Computed values

[DFT-r2SCAN] K3PO3S in P21/m: effective mass of electrons at an angle of 14° to [10−1] = 0.42 m0, electron m* (∥ b) = 0.46 m0, effective mass of electrons at an angle of 3° to [101] = 0.49 m0
[r2SCAN+rVV10] La2AuGaSe5 in Cmc21: effective mass of electrons along the crystallographic a axis = 0.18 m0, electron m* (∥ b) = 0.28 m0, electron effective mass along c = 0.31 m0
[r2SCAN+rVV10] CrAsS3 in Pnma: electron m* (∥ b) = 0.19 m0, electron effective mass along c = 4.1 m0, effective mass of electrons along the crystallographic a axis = 8.3 m0
[r2SCAN+rVV10] K2ErBiTe4 in P2/m: electron m* (∥ b) = 0.16 m0, electron effective mass m_e* at 3° from a = 0.31 m0, electron effective mass in a direction tilted 3 degrees from the perpendicular to the ab plane = 0.84 m0
[r2SCAN+rVV10] RbCuPuCl5 in C2/c: m_e* (9° from [001]) = 11 m0, electron m* (∥ b) = 14 m0, m_n* at 9° to the bc-plane normal = 25 m0
[r2SCAN+rVV10] Cu2HgSiTe3S in Cm: electron m* (∥ b) = 0.13 m0, effective mass of electrons along the crystallographic a axis = 0.16 m0, electron effective mass perpendicular to the ab plane = 0.36 m0
[r2SCAN+rVV10] Cs2KLuAs2 in Ibam: electron effective mass along c = 0.29 m0, effective mass of electrons along the crystallographic a axis = 0.31 m0, electron m* (∥ b) = 0.39 m0
[r2SCAN+U] Na2Mn(SO4)2 in C2/c: m_n* at 6° to the bc-plane normal = 0.54 m0, m_e* (6° from [001]) = 0.60 m0, electron m* (∥ b) = 0.61 m0
[DFT-r2SCAN] Ce2ThS5 in Pnma: electron m* (∥ b) = 1.2 m0, effective mass of electrons along the crystallographic a axis = 1.9 m0, electron effective mass along c = 2.0 m0
[r2SCAN+rVV10] NaYTeS in R3m: in-plane electron effective mass m*_ab = 0.48 m0, electron effective mass along c = 0.71 m0
[r2SCAN+U] MnCrSbF6 in C2/c: effective electron mass m*_e (∥ [10−1]) = 7.7 m0, electron m* (∥ b) = 14 m0, m_n* at 28° to the bc-plane normal = 27 m0
[DFT-r2SCAN] AcGa3(BO3)4 in R32: in-plane electron effective mass m*_ab = 0.50 m0, electron effective mass along c = 0.74 m0